DFT results

Q: What does SCAN give for NbTaMnO₆ [P4₂nm, #102] (in the MgTaNbO₆ lattice)?
A: The calculated VBM–CBM gap is 0.89 eV.

Task: estimate the r2SCAN meta-GGA result for Al₄Pt₃ [C2/m, #12].
Answer: DOS within ~0.2 eV of E_F 0.346 states/eV per atom